Relaxed structures from a DFT study of an O vacancy holding one H in amorphous In-Ta oxide (In:Ta = 5:1)

They can include metastable forms and reference structures, such as a clean host or a free molecule. Learned potentials proposed many of the starting structures, and made any amorphous part.

A periodic cell (In50O100Ta10), relaxed in r2SCAN:
160
Lattice="12.9351 0 0 0 12.9351 0 0 0 12.9351" pbc="T T T"
In 10.218 3.429 0.027
O 8.345 4.218 0.004
In 3.223 4.69 0.179
Ta 11.242 0.55 0.347
In 7.095 5.904 0.451
O 2.878 8.359 0.592
In 10.703 7.827 0.659
O 3.498 2.84 0.895
O 9.578 12.466 0.872
O 11.467 4.651 1.213
O 6.16 8.717 1.229
In 5.325 0.146 1.319
O 6.3 2.046 1.3
O 8.752 6.939 1.306
O 12.629 6.893 1.298
O 0.357 9.958 1.271
O 7.023 11.965 1.39
O 12.165 12.291 1.434
O 3.92 11.28 1.476
O 10.593 1.982 1.568
O 2.313 5.728 1.719
O 1.92 0.718 2
In 1.192 8.107 2.046
O 10.103 9.314 1.955
In 1.75 11.55 2.009
In 4.36 9.352 2.197
O 5.99 5.388 2.265
In 8.011 8.864 2.258
In 5.219 3.375 2.399
In 11.713 10.505 2.644
In 8.629 12.139 2.711
O 0.714 3.89 2.898
Ta 12.211 5.252 2.866
O 2.418 9.487 2.973
In 0.708 1.822 3.212
O 8.499 3.838 3.245
In 9.011 5.843 3.232
O 5.168 0.265 3.371
O 10.906 6.688 3.352
In 10.079 2.47 3.613
O 3.551 3.732 3.624
Ta 2.32 5.289 3.627
O 7.859 10.429 3.611
O 0.648 6.384 3.721
O 7.675 7.39 3.804
O 12.731 9.005 3.816
O 0.516 11.616 3.764
In 5.587 6.752 3.856
O 11.789 1.315 3.992
O 3.553 6.574 3.988
O 5.249 8.84 4.009
O 11.233 4.212 4.095
O 10.41 11.441 4.13
O 8.077 0.525 4.31
O 6.076 2.683 4.407
Ta 6.174 0.77 4.782
In 1.487 9.931 4.84
O 1.67 1.444 5.034
In 11.704 7.797 5.061
O 3.267 11.017 5.097
In 12.02 12.479 5.082
In 7.541 3.932 5.246
In 8.865 10.319 5.388
In 3.146 2.855 5.499
O 1.838 4.614 5.464
O 8.977 5.532 5.451
O 6.273 5.775 5.617
In 5.122 10.051 5.696
O 9.332 2.698 5.757
O 9.75 8.435 5.803
O 4.404 1.096 5.922
O 5.924 11.991 5.912
In 7.862 7.331 5.971
O 1.852 8.282 6.038
In 2.5 12.712 5.966
In 10.588 4.498 6.243
O 11.82 6.256 6.431
O 0.622 11.531 6.427
O 7.152 9.365 6.507
In 9.08 0.761 6.635
O 11.219 0.429 6.79
O 6.881 1.173 6.8
O 12 9.319 6.805
O 12.255 3.55 6.936
O 3.947 6.667 7.045
O 8.928 11.635 6.985
In 0.634 5.151 7.098
O 3.97 3.539 7.202
O 7.03 3.882 7.385
In 5.228 5.152 7.445
O 4.211 9.362 7.488
Ta 5.315 0.205 7.55
In 12.674 1.677 7.627
Ta 2.769 7.941 7.608
O 3.601 12.265 7.705
O 1.801 1.295 7.79
O 8.568 7.012 7.926
In 10.545 8.185 7.871
Ta 0.071 10.474 8.055
O 1.512 6.565 8.337
O 1.561 9.55 8.413
In 7.835 10.685 8.497
O 9.665 4.362 8.645
O 8.929 1.555 8.679
Ta 8.148 3.285 8.753
O 6.103 11.832 8.766
In 3.091 2.746 8.933
O 6.244 6.285 9.005
O 4.862 1.371 9.071
O 1.178 3.845 9.077
O 11.565 6.927 9.16
O 9.083 9.105 9.236
O 0.3 12.002 9.175
O 11.7 9.772 9.402
In 4.572 9.899 9.438
In 2.17 12.777 9.354
O 11.914 1.662 9.534
Ta 7.676 7.479 9.52
O 3.968 4.563 9.642
O 3.308 8.042 9.7
O 6.571 9.162 9.754
In 10.278 0.578 10.123
In 2.09 5.473 10.066
O 8.952 11.871 10.143
In 10.502 5.525 10.229
O 7.251 3.596 10.301
O 3.675 11.658 10.252
In 12.447 8.142 10.631
In 5.435 0.115 10.703
O 2.155 1.581 10.658
O 8.775 6.574 10.652
In 0.231 2.705 10.822
In 5.326 5.625 10.786
In 10.032 10.238 10.887
O 1.052 6.875 11.293
O 1.282 9.406 11.343
O 11.548 4.092 11.37
O 7.13 0.925 11.564
Ta 2.7 8.144 11.646
O 4.282 9.344 11.612
O 3.488 6.28 11.739
O 6.525 7.14 11.688
O 11.346 12.174 11.675
O 5.973 11.312 11.808
O 10.029 1.577 11.935
O 1.432 4.236 11.929
O 11.236 6.707 11.905
In 6.448 9.242 12.108
O 11.441 9.333 12.119
O 8.441 9.935 12.286
In 0.009 10.876 12.326
In 3.66 11.252 12.325
In 6.908 2.813 12.368
In 7.955 12.062 12.436
O 4.21 0.43 12.485
O 5.553 4.511 12.535
In 12.825 5.495 12.617
O 12.874 1.573 12.677
O 1.728 12.01 12.693
In 2.241 1.306 12.919

A periodic cell (HIn50O99Ta10, charge +1), relaxed in r2SCAN:
160
Lattice="12.9351 0 0 0 12.9351 0 0 0 12.9351" pbc="T T T"
In 10.124 3.445 0.135
Ta 11.278 0.578 0.35
In 3.179 4.853 0.33
In 6.969 5.903 0.539
O 2.824 8.44 0.541
O 9.689 12.288 0.833
O 3.478 2.957 0.926
O 5.944 8.765 1.108
O 8.393 7.263 1.197
In 5.387 0.107 1.31
O 6.246 2.054 1.331
O 11.516 4.468 1.289
O 0.496 9.943 1.258
O 7.089 11.916 1.358
O 12.273 12.265 1.377
O 12.745 6.632 1.539
O 3.808 11.256 1.473
O 10.48 1.887 1.611
O 10.348 9.083 1.928
In 1.698 11.722 1.864
O 2.022 0.829 1.955
O 2.539 5.862 2.033
In 1.192 8.023 1.999
In 4.229 9.303 2.146
O 5.775 5.349 2.273
In 5.099 3.311 2.465
H 10.538 8.3 2.48
In 7.485 8.77 2.506
In 11.854 10.465 2.619
In 8.708 12.112 2.668
O 0.847 3.868 2.871
Ta 12.349 5.104 2.877
In 0.795 1.818 3.222
O 2.538 8.918 3.186
O 8.634 3.945 3.276
In 9.458 5.962 3.34
O 5.219 0.189 3.362
In 10.116 2.485 3.632
O 8.05 10.372 3.598
O 0.644 11.565 3.672
O 3.512 3.675 3.813
O 5.472 8.786 3.829
O 12.74 8.923 3.827
O 11.865 1.316 3.935
Ta 2.385 5.288 3.895
In 5.575 6.616 3.927
O 7.694 7.176 3.852
O 0.589 6.25 3.997
O 10.558 11.417 4.059
O 11.362 4.201 4.204
O 8.117 0.445 4.273
O 6.16 2.632 4.387
O 3.614 6.468 4.489
Ta 6.244 0.734 4.754
In 1.578 9.866 4.756
O 3.396 10.883 4.909
O 1.67 1.295 5.044
In 12.153 12.5 5.024
In 7.623 3.938 5.195
In 9.163 10.247 5.32
In 12.441 7.693 5.418
O 9.083 5.473 5.569
In 5.208 9.965 5.602
O 9.38 2.62 5.732
In 3.052 2.743 5.712
O 1.794 4.486 5.656
O 6.324 5.731 5.689
O 9.816 8.34 5.796
In 2.644 12.567 5.789
O 4.424 1.048 5.88
O 5.923 11.934 5.904
In 7.942 7.251 5.987
O 1.6 8.181 6.1
In 10.649 4.391 6.319
O 0.73 11.426 6.263
O 7.154 9.297 6.416
In 9.132 0.721 6.646
O 11.874 6.162 6.629
O 11.272 0.322 6.76
O 6.898 1.101 6.784
O 12.011 9.336 6.853
O 8.948 11.584 6.905
O 12.243 3.386 7.058
O 3.892 6.617 7.196
O 4.077 3.489 7.289
In 0.623 4.976 7.331
O 7.094 3.831 7.374
O 4.161 9.316 7.381
Ta 5.32 0.194 7.514
In 5.279 5.133 7.45
O 3.574 12.227 7.628
In 12.716 1.486 7.741
Ta 2.709 7.901 7.662
O 1.908 1.496 7.798
In 10.497 8.141 7.816
O 8.543 7.018 7.996
Ta 0.113 10.55 7.994
In 7.658 10.52 8.16
O 1.448 6.583 8.43
O 1.608 9.657 8.406
O 8.934 1.593 8.666
O 6.07 11.764 8.712
Ta 8.124 3.31 8.816
O 9.615 4.422 8.816
O 0.342 12.287 8.809
In 3.122 2.814 9.032
O 6.296 6.209 9.044
O 4.846 1.3 9.069
O 9.063 9.229 9.102
O 1.143 3.905 9.209
O 11.504 7.056 9.242
In 4.497 9.966 9.325
In 2.256 12.878 9.276
O 11.81 9.977 9.411
O 11.894 1.746 9.608
Ta 7.62 7.52 9.565
O 6.498 9.145 9.63
O 3.893 4.615 9.725
O 3.26 8.075 9.663
In 10.235 0.721 10.185
In 2.036 5.522 10.202
O 3.686 11.719 10.226
O 7.121 3.573 10.319
In 10.45 5.64 10.321
O 8.902 12.053 10.329
In 10.058 10.401 10.622
In 5.503 0.103 10.697
O 2.146 1.645 10.691
In 12.423 8.251 10.665
In 5.283 5.641 10.809
O 8.862 6.914 10.785
In 0.184 2.791 10.908
O 1.249 9.498 11.303
O 11.47 4.178 11.445
O 0.99 6.965 11.378
O 4.242 9.417 11.527
O 7.114 0.964 11.64
O 6.489 7.17 11.6
Ta 2.661 8.222 11.616
O 11.434 12.327 11.634
O 3.448 6.364 11.789
O 6.061 11.31 11.792
O 10.002 1.62 12.028
O 11.184 6.852 12.006
O 11.338 9.509 12.021
O 1.386 4.335 12.054
In 6.409 9.25 12.053
O 8.523 9.734 12.142
In 12.917 10.934 12.333
In 3.627 11.293 12.296
In 6.83 2.857 12.407
In 8.033 12.075 12.399
O 4.25 0.429 12.498
O 5.495 4.571 12.572
O 1.71 12.104 12.61
In 12.686 5.56 12.677
O 12.86 1.657 12.759
In 2.314 1.419 12.881
O 8.283 4.29 12.926
In 9.84 8.188 12.925

A periodic cell (HIn50O99Ta10, charge +1), relaxed in HSE06:
160
Lattice="12.9351 0 0 0 12.9351 0 0 0 12.9351" pbc="T T T"
O 8.293 4.28 0.023
In 10.138 3.461 0.149
In 3.13 4.836 0.298
Ta 11.289 0.595 0.373
In 6.993 5.892 0.53
O 2.762 8.441 0.538
O 9.652 12.346 0.839
O 3.482 2.958 0.874
O 5.912 8.815 1.106
O 8.35 7.316 1.155
In 5.375 0.142 1.319
O 6.222 2.081 1.32
O 11.522 4.507 1.283
O 0.475 9.973 1.269
O 7.051 11.932 1.335
O 12.24 12.274 1.413
O 12.82 6.611 1.523
O 3.762 11.245 1.482
O 10.506 1.918 1.629
O 1.991 0.848 1.95
O 10.434 9.05 1.894
In 1.673 11.753 1.863
O 2.627 5.799 2.044
In 1.152 8.078 2.012
In 4.199 9.304 2.141
O 5.818 5.349 2.275
In 5.101 3.339 2.447
H 10.585 8.267 2.449
In 7.433 8.75 2.509
In 11.856 10.463 2.649
In 8.655 12.123 2.635
O 0.861 3.873 2.86
Ta 12.373 5.112 2.866
O 2.542 8.878 3.2
In 0.836 1.844 3.265
O 8.686 3.949 3.308
O 5.218 0.21 3.366
In 9.495 5.969 3.376
O 8.127 10.338 3.53
In 10.171 2.497 3.639
O 0.657 11.553 3.68
O 3.536 3.646 3.806
O 7.703 7.171 3.849
O 5.455 8.772 3.816
O 12.757 8.908 3.845
Ta 2.412 5.274 3.878
In 5.591 6.6 3.925
O 11.912 1.319 3.954
O 0.629 6.242 3.978
O 10.594 11.41 4.082
O 11.409 4.194 4.196
O 8.09 0.396 4.261
O 6.194 2.624 4.399
O 3.65 6.416 4.513
Ta 6.244 0.734 4.763
In 1.591 9.864 4.751
O 3.388 10.884 4.912
In 12.172 12.5 5.025
O 1.738 1.299 5.053
In 7.664 3.92 5.195
In 9.188 10.265 5.276
In 12.53 7.669 5.451
O 1.815 4.445 5.631
O 9.108 5.466 5.589
In 5.174 9.954 5.597
O 9.41 2.586 5.723
In 3.115 2.754 5.713
O 6.355 5.713 5.673
O 9.764 8.38 5.848
In 2.665 12.566 5.8
O 4.452 1.065 5.905
O 5.887 11.925 5.9
In 7.947 7.246 5.978
O 1.648 8.185 6.098
In 10.688 4.39 6.296
O 0.739 11.419 6.267
O 7.087 9.269 6.373
O 11.95 6.11 6.589
In 9.154 0.698 6.662
O 11.294 0.3 6.765
O 6.918 1.058 6.793
O 12.023 9.31 6.825
O 8.921 11.56 6.873
O 12.249 3.362 7.055
O 3.96 6.646 7.242
O 4.05 3.535 7.332
In 0.659 4.923 7.307
O 7.111 3.811 7.367
In 5.321 5.128 7.421
O 4.133 9.343 7.398
Ta 5.33 0.176 7.526
O 3.571 12.248 7.635
Ta 2.731 7.891 7.677
O 1.887 1.489 7.842
In 12.707 1.482 7.759
In 10.461 8.23 7.835
O 8.48 7.046 7.993
Ta 0.107 10.537 7.975
In 7.594 10.465 8.066
O 1.487 6.537 8.39
O 1.559 9.602 8.408
O 8.997 1.587 8.655
O 6.072 11.738 8.694
Ta 8.172 3.295 8.792
O 9.638 4.428 8.796
O 0.36 12.235 8.835
O 4.853 1.28 9.076
In 3.105 2.807 9.055
O 6.275 6.15 9.076
O 9 9.258 9.089
O 1.123 3.897 9.215
O 11.46 7.095 9.215
In 4.484 9.967 9.345
O 11.736 9.969 9.343
In 2.247 12.878 9.29
O 11.92 1.727 9.63
Ta 7.571 7.5 9.568
O 6.451 9.114 9.6
O 3.244 8.083 9.674
O 3.832 4.557 9.863
In 10.259 0.743 10.23
In 1.999 5.518 10.194
O 3.674 11.719 10.234
O 7.224 3.506 10.314
In 10.436 5.666 10.295
O 8.938 12.1 10.399
In 12.392 8.277 10.637
In 10.003 10.396 10.591
In 5.476 0.102 10.716
O 2.136 1.639 10.709
In 5.218 5.688 10.829
O 8.837 6.903 10.759
In 0.173 2.804 10.923
O 0.961 6.982 11.324
O 1.207 9.503 11.306
O 11.446 4.214 11.435
O 4.2 9.426 11.545
O 6.468 7.195 11.585
Ta 2.62 8.232 11.619
O 7.06 0.965 11.678
O 11.463 12.368 11.677
O 3.406 6.384 11.81
O 6.065 11.3 11.754
O 1.338 4.369 12.05
O 11.165 6.896 11.987
O 11.311 9.544 11.971
O 10.016 1.648 12.055
In 6.395 9.259 12.058
O 8.507 9.737 12.126
In 12.894 10.941 12.342
In 3.601 11.294 12.31
In 6.843 2.872 12.401
In 8.014 12.096 12.395
O 4.232 0.404 12.518
O 5.534 4.594 12.55
O 1.689 12.101 12.622
In 12.65 5.596 12.652
O 12.854 1.683 12.77
In 2.303 1.416 12.882
In 9.828 8.223 12.919

A periodic cell (HIn50O99Ta10, charge +1), relaxed in r2SCAN:
160
Lattice="12.9351 0 0 0 12.9351 0 0 0 12.9351" pbc="T T T"
In 2.276 1.332 0.015
O 8.316 4.248 0.034
In 9.866 8.219 -0.001
In 10.179 3.454 0.154
In 3.12 4.817 0.342
Ta 11.267 0.554 0.376
In 6.974 5.879 0.531
O 2.916 8.384 0.574
O 9.634 12.378 0.83
O 3.424 2.94 0.99
O 11.68 4.464 1.249
O 8.521 7.074 1.162
O 6.147 8.758 1.226
O 0.386 9.832 1.241
In 5.387 0.102 1.323
O 6.258 2.039 1.325
O 7.083 11.904 1.338
O 12.206 12.19 1.363
O 3.946 11.28 1.46
O 10.56 1.923 1.633
O 12.555 6.82 1.622
H 11.736 7.335 1.73
O 2.106 5.861 1.907
O 10.076 9.183 1.89
O 2.001 0.662 2.011
In 1.314 8.037 2.03
In 1.759 11.497 1.961
In 4.422 9.387 2.218
O 5.735 5.382 2.251
In 5.146 3.329 2.44
In 7.941 8.77 2.404
In 11.719 10.316 2.594
In 8.679 12.051 2.673
O 0.824 3.729 3.008
Ta 12.32 4.965 2.975
O 2.481 9.449 2.963
In 0.714 1.632 3.234
O 8.585 3.888 3.303
In 9.438 5.914 3.299
O 5.254 0.179 3.385
In 9.991 2.357 3.674
O 7.874 10.402 3.665
O 0.523 11.535 3.69
O 3.551 3.745 3.769
O 7.723 7.216 3.825
O 12.804 8.858 3.807
Ta 2.322 5.244 3.861
In 5.588 6.684 3.9
O 11.775 1.227 3.99
O 0.495 6.176 4.015
O 5.326 8.778 3.995
O 10.47 11.329 4.072
O 8.157 0.53 4.216
O 11.314 4.064 4.215
O 3.512 6.567 4.15
O 6.125 2.641 4.402
Ta 6.273 0.744 4.765
In 1.55 9.918 4.797
O 1.695 1.348 5.054
O 3.352 10.932 5.051
In 12.036 12.392 5.051
In 7.592 3.949 5.22
In 12.394 7.697 5.42
In 9.027 10.239 5.359
In 3.116 2.766 5.637
O 9.075 5.467 5.563
O 1.865 4.576 5.65
O 6.293 5.755 5.661
In 5.193 10.004 5.679
O 9.348 2.626 5.807
O 9.813 8.357 5.817
O 4.44 1.058 5.9
O 5.958 11.959 5.925
In 2.594 12.629 5.901
In 7.948 7.254 5.974
O 1.617 8.195 6.078
O 0.697 11.458 6.308
In 10.616 4.379 6.376
O 7.163 9.316 6.48
O 11.877 6.137 6.616
In 9.13 0.725 6.72
O 11.256 0.294 6.809
O 6.919 1.128 6.793
O 12.028 9.331 6.844
O 8.938 11.592 6.947
O 12.271 3.377 7.014
O 3.877 6.638 7.077
O 4.043 3.512 7.262
In 0.628 4.973 7.322
O 7.059 3.867 7.392
O 4.166 9.309 7.447
Ta 5.333 0.213 7.531
In 5.25 5.16 7.458
Ta 2.712 7.904 7.647
In 12.714 1.482 7.73
O 3.604 12.244 7.685
O 1.898 1.43 7.809
In 10.494 8.174 7.839
O 8.533 7.02 7.993
Ta 0.116 10.54 8.017
In 7.679 10.551 8.248
O 1.469 6.57 8.417
O 1.605 9.63 8.419
O 8.927 1.611 8.711
O 9.651 4.428 8.747
O 6.081 11.796 8.742
Ta 8.135 3.338 8.803
O 0.341 12.24 8.888
In 3.121 2.795 9.012
O 6.263 6.242 9.048
O 4.868 1.34 9.078
O 9.07 9.214 9.136
O 1.165 3.892 9.194
O 11.516 7.049 9.236
In 2.245 12.86 9.331
In 4.518 9.942 9.379
O 11.788 9.933 9.389
O 11.901 1.749 9.601
Ta 7.623 7.516 9.565
O 3.919 4.617 9.679
O 3.263 8.023 9.686
O 6.514 9.151 9.667
In 10.245 0.721 10.203
In 2.06 5.514 10.188
O 7.188 3.632 10.329
In 10.463 5.63 10.31
O 3.688 11.697 10.251
O 8.899 12.043 10.298
In 10.078 10.416 10.634
In 5.485 0.111 10.705
O 2.151 1.625 10.71
In 12.449 8.238 10.662
In 5.298 5.607 10.824
O 8.847 6.853 10.772
In 0.202 2.76 10.919
O 1.279 9.461 11.337
O 11.484 4.178 11.436
O 1.001 6.937 11.403
O 7.125 0.96 11.607
O 6.477 7.154 11.642
Ta 2.69 8.193 11.642
O 4.269 9.386 11.553
O 11.417 12.306 11.632
O 3.452 6.31 11.807
O 6.053 11.296 11.784
O 10.034 1.637 12.036
O 1.379 4.32 12.033
O 11.204 6.848 12.017
O 11.36 9.497 11.995
In 6.424 9.233 12.116
O 8.524 9.729 12.122
In 3.666 11.279 12.315
In 6.882 2.834 12.405
In 12.91 10.923 12.377
In 8.017 12.071 12.385
O 4.242 0.442 12.5
O 5.514 4.514 12.573
In 12.712 5.563 12.667
O 1.736 12.008 12.697
O 12.901 1.61 12.768

A periodic cell (HIn50O99Ta10, charge +1), relaxed in HSE06:
160
Lattice="12.9351 0 0 0 12.9351 0 0 0 12.9351" pbc="T T T"
In 2.268 1.325 0.016
In 9.871 8.258 0.001
O 8.337 4.222 0.07
In 10.193 3.447 0.17
In 3.004 4.82 0.335
Ta 11.291 0.552 0.406
In 7.011 5.857 0.497
O 2.813 8.394 0.546
O 3.418 2.969 0.933
O 9.628 12.409 0.855
O 8.485 7.126 1.099
O 11.684 4.488 1.242
In 5.379 0.135 1.33
O 6.225 2.069 1.298
O 6.129 8.825 1.251
O 0.355 9.845 1.255
O 7.073 11.952 1.335
O 12.197 12.197 1.409
O 3.933 11.304 1.476
O 12.57 6.824 1.601
O 10.587 1.937 1.657
H 11.744 7.313 1.741
O 2.136 5.883 1.928
O 10.087 9.183 1.885
O 1.982 0.674 2.005
In 1.298 8.062 2.041
In 1.736 11.515 1.959
O 5.782 5.391 2.236
In 4.443 9.459 2.276
In 5.154 3.367 2.404
In 7.95 8.76 2.387
In 11.715 10.3 2.621
In 8.657 12.076 2.668
O 0.852 3.747 2.979
Ta 12.345 4.982 2.959
O 2.489 9.456 2.955
In 0.77 1.669 3.269
O 8.65 3.892 3.33
In 9.49 5.924 3.344
O 5.273 0.194 3.392
O 7.912 10.395 3.626
In 10.073 2.39 3.686
O 3.573 3.726 3.744
O 0.543 11.522 3.706
Ta 2.35 5.236 3.848
O 7.744 7.222 3.814
O 12.826 8.843 3.823
In 5.619 6.688 3.876
O 11.838 1.24 4.007
O 0.534 6.174 3.995
O 5.309 8.773 4.02
O 10.494 11.326 4.085
O 11.374 4.074 4.212
O 3.564 6.518 4.169
O 8.142 0.476 4.257
O 6.159 2.639 4.405
Ta 6.272 0.75 4.785
In 1.567 9.923 4.791
In 12.057 12.392 5.038
O 1.778 1.363 5.057
O 3.349 10.943 5.06
In 7.635 3.936 5.209
In 9.025 10.258 5.331
In 12.503 7.671 5.456
In 3.191 2.785 5.631
O 1.891 4.55 5.624
O 9.098 5.468 5.575
O 6.321 5.747 5.63
In 5.159 10.002 5.698
O 9.383 2.605 5.804
O 4.472 1.083 5.926
O 9.753 8.397 5.868
O 5.927 11.959 5.944
In 2.614 12.637 5.921
In 7.947 7.251 5.961
O 1.669 8.194 6.063
O 0.711 11.453 6.322
In 10.644 4.387 6.38
O 7.109 9.308 6.437
O 11.952 6.086 6.576
In 9.151 0.69 6.706
O 11.281 0.268 6.799
O 6.939 1.103 6.815
O 12.041 9.301 6.81
O 8.917 11.563 6.941
O 12.281 3.35 6.997
O 3.932 6.65 7.118
O 4.018 3.555 7.303
In 0.663 4.916 7.296
O 7.078 3.854 7.37
In 5.3 5.152 7.417
O 4.133 9.329 7.469
Ta 5.348 0.208 7.556
In 12.699 1.482 7.738
Ta 2.727 7.882 7.658
O 3.611 12.265 7.696
In 10.456 8.264 7.849
O 1.869 1.409 7.85
O 8.443 7.038 7.986
Ta 0.109 10.522 7.997
In 7.6 10.488 8.164
O 1.493 6.523 8.377
O 1.549 9.556 8.415
O 9.016 1.582 8.679
Ta 8.212 3.3 8.737
O 9.707 4.419 8.663
O 6.109 11.81 8.751
O 0.366 12.159 8.941
In 3.102 2.783 9.034
O 4.859 1.329 9.096
O 6.212 6.185 9.079
O 8.996 9.224 9.131
O 1.136 3.873 9.197
O 11.455 7.078 9.2
O 11.696 9.919 9.308
In 4.482 9.917 9.412
In 2.238 12.854 9.352
O 11.929 1.715 9.619
Ta 7.556 7.486 9.566
O 6.457 9.128 9.625
O 3.247 8.011 9.69
O 3.839 4.555 9.818
In 10.272 0.73 10.25
In 2.006 5.501 10.18
O 7.366 3.543 10.3
In 10.434 5.634 10.261
O 3.684 11.689 10.261
O 8.938 12.086 10.399
In 12.405 8.256 10.618
In 10.013 10.394 10.602
In 5.469 0.099 10.72
O 2.134 1.615 10.73
O 8.792 6.784 10.727
In 0.187 2.757 10.936
In 5.2 5.67 10.85
O 0.954 6.945 11.345
O 1.216 9.46 11.311
O 11.439 4.201 11.414
O 7.081 0.951 11.638
O 6.445 7.191 11.619
Ta 2.625 8.201 11.64
O 4.218 9.381 11.57
O 11.467 12.344 11.683
O 3.389 6.322 11.843
O 6.042 11.284 11.792
O 11.333 9.527 11.943
O 1.298 4.353 12.032
O 11.165 6.89 11.975
O 10.057 1.644 12.068
In 6.406 9.24 12.139
O 8.505 9.722 12.116
In 3.664 11.277 12.334
In 6.909 2.843 12.38
In 12.896 10.916 12.385
In 8.013 12.092 12.401
O 4.226 0.426 12.513
O 5.597 4.531 12.514
In 12.637 5.596 12.628
O 1.73 11.98 12.717
O 12.91 1.632 12.787

A periodic cell (HIn50O99Ta10, charge +1), relaxed in r2SCAN:
160
Lattice="12.9351 0 0 0 12.9351 0 0 0 12.9351" pbc="T T T"
In 2.301 1.31 0.06
O 8.254 4.297 0.141
In 10.151 3.56 0.15
In 3.194 4.729 0.212
In 10.191 8.331 0.345
Ta 11.333 0.703 0.495
In 7.003 5.998 0.534
O 2.805 8.318 0.568
O 3.458 2.85 0.928
O 9.625 12.6 0.867
O 11.379 4.88 1.173
O 6.106 8.601 1.171
O 0.239 10.233 1.154
O 0.555 6.356 1.272
O 7.096 11.774 1.286
In 5.415 0.022 1.356
O 6.242 1.997 1.395
O 8.67 7.05 1.414
H 11.637 8.042 1.423
O 3.923 11.2 1.465
O 10.63 2.142 1.7
In 0.904 8.329 1.792
O 12.129 12.602 1.816
O 9.701 9.823 1.973
In 1.737 11.56 2.041
O 1.971 0.69 2.112
O 2.969 5.537 2.079
In 4.237 9.2 2.075
In 5.098 3.342 2.438
O 6.086 5.303 2.393
In 7.741 8.894 2.466
Ta 12.527 5.334 2.634
In 11.641 10.555 2.628
In 8.717 11.866 2.613
O 2.294 9.462 2.861
O 0.425 3.73 3.026
In 0.553 1.63 3.24
In 9.059 5.81 3.17
O 8.66 3.801 3.34
O 5.282 0.062 3.404
O 11.088 6.097 3.643
In 9.82 2.111 3.69
O 12.624 8.9 3.674
O 0.805 6.357 3.808
O 5.287 8.767 3.845
O 7.681 10.483 3.815
O 3.611 3.669 3.854
Ta 2.517 5.359 3.896
In 5.638 6.654 3.926
O 7.728 7.317 3.904
O 0.514 11.514 3.926
O 8.208 0.544 4.09
O 11.688 1.34 4.23
O 10.439 11.39 4.233
O 6.179 2.557 4.409
O 3.681 6.58 4.505
Ta 6.324 0.673 4.748
In 1.463 9.747 4.767
O 1.571 1.321 5.09
In 11.846 7.642 5.077
O 3.226 10.865 5.051
In 11.997 12.443 5.218
In 7.571 3.865 5.283
In 8.97 10.26 5.39
O 9.035 5.44 5.487
In 3.066 2.703 5.607
O 1.854 4.506 5.601
In 5.134 9.984 5.562
O 6.331 5.668 5.695
O 9.841 8.362 5.782
O 4.423 0.977 5.859
O 9.331 2.628 5.868
O 5.955 11.885 5.923
In 2.51 12.582 5.885
In 7.941 7.212 6.028
O 1.859 8.159 5.999
O 7.149 9.226 6.441
O 11.809 6.205 6.54
In 10.463 4.486 6.594
O 12.167 9.316 6.703
O 0.598 11.757 6.67
O 6.925 1.045 6.762
In 9.094 0.719 6.873
O 12.218 3.515 6.893
O 11.195 0.357 6.975
O 8.909 11.554 7.024
O 4.031 3.381 7.249
In 0.632 5.095 7.188
O 3.99 6.601 7.192
O 4.241 9.334 7.413
Ta 5.269 0.156 7.501
O 7.048 3.754 7.469
In 5.225 5.037 7.48
In 12.689 1.678 7.637
Ta 2.802 7.913 7.592
O 3.548 12.232 7.69
In 10.622 8.187 7.814
O 1.797 1.302 7.876
O 8.653 6.914 7.963
Ta 0.107 10.481 8.048
In 7.572 10.436 8.185
O 1.585 9.519 8.329
O 1.529 6.574 8.35
O 9.656 4.351 8.706
O 6.044 11.731 8.714
O 8.88 1.577 8.861
Ta 8.1 3.302 8.911
In 3.109 2.707 8.999
O 6.306 6.181 9.002
O 4.913 1.289 9.062
O 1.181 3.857 9.08
O 9 9.109 9.057
O 11.597 6.955 9.152
O 11.603 9.738 9.21
In 4.56 9.923 9.389
In 2.16 12.766 9.387
Ta 7.671 7.418 9.512
O 12.013 1.656 9.588
O 4 4.529 9.644
O 0.414 11.692 9.599
O 3.339 8.1 9.674
O 6.519 9.061 9.68
In 2.129 5.475 10.061
In 10.355 0.709 10.309
In 10.506 5.617 10.252
O 3.716 11.667 10.268
O 7.15 3.711 10.418
O 9.05 12.019 10.455
In 12.46 8.225 10.603
In 9.929 10.187 10.632
In 5.502 0.068 10.705
O 2.195 1.584 10.709
O 8.758 6.567 10.698
In 5.385 5.518 10.81
In 0.276 2.735 10.901
O 1.064 6.935 11.216
O 1.34 9.436 11.325
O 11.515 4.152 11.364
O 7.102 1.032 11.604
Ta 2.739 8.147 11.595
O 4.316 9.373 11.644
O 3.495 6.285 11.708
O 6.491 7.1 11.672
O 6.259 11.265 11.668
O 11.534 12.509 11.825
O 1.444 4.309 11.909
O 11.222 6.92 11.886
O 11.463 9.615 11.897
In 0.099 11.072 11.968
O 10.046 1.749 12.076
In 6.508 9.213 12.079
O 8.646 9.382 12.15
In 3.627 11.252 12.327
In 12.732 5.578 12.441
In 8.07 12.23 12.395
O 4.302 0.356 12.526
In 6.845 2.859 12.511
O 5.471 4.539 12.657
O 1.753 12.105 12.705
O 0.039 1.746 12.845
